Task: estimate the DFT-PBEsol result for a neutral Sb vacancy (site 1 of 5) in In6AsSb5 (space group P4mm) (24-atom cell).
Answer: density of states within about 0.4 eV of the Fermi level 0.445 states/eV per atom

Task: estimate the DFT-PBEsol result for the (11-20) surface of VHfNbC3 (space group P3m1) (4.7 Å film).
Answer: density of states within about 0.2 eV of the Fermi level 0.535 states/eV per atom